{"compound": "ZrTiSSe3", "space_group": "#6", "system": "uniaxially strained by +0.5% along [001]", "method": "r2SCAN+rVV10", "lattice constant a [Å]": 6.053, "lattice constant b [Å]": 3.639, "lattice constant c [Å]": 6.344, "density [g/cm³]": 4.849, "mean distance to the nearest neighbour [Å]": 2.532, "shortest distance from S to its first shell of neighbours [Å]": 2.448}
{"compound": "CuScAlSe2Te2", "space_group": "C2", "method": "WC", "density of states within about 0.2 eV of the Fermi level [states/eV per atom]": 0.233}
{"compound": "ScTi2BiO6", "space_group": "#107", "method": "PET-OMat-S (machine-learned potential)", "shear modulus (Hill average) [GPa]": 29.74, "Young's modulus (Hill average) [GPa]": 80.85, "elastic constant C11 [GPa]": 149.2, "elastic constant C12 [GPa]": 75.56, "elastic constant C13 [GPa]": 71.47, "elastic constant C33 [GPa]": 128.6}
{"compound": "C20H8S2", "space_group": "#14", "method": "rVV10", "lowest optical phonon at the zone centre (negative if imaginary) [cm⁻¹]": 32.84}
{"compound": "La2CoAlO6", "space_group": "#148", "method": "PBEsol+U", "hole mass (harmonic mean over directions) [m_e]": 2.813}
{"compound": "MnGe3SSe3", "space_group": "#8", "method": "PET-OMat-S (machine-learned potential)", "remark": "not the ground state", "volume [Å³ per atom]": 22.2}
{"compound": "MgScBi", "space_group": "P4/nmm", "method": "PBEsol", "density of states within about 0.2 eV of the Fermi level [states/eV per atom]": 0.873}
{"compound": "C18H10S4", "space_group": "#2", "method": "rVV10", "volume [Å³ per atom]": 11.9}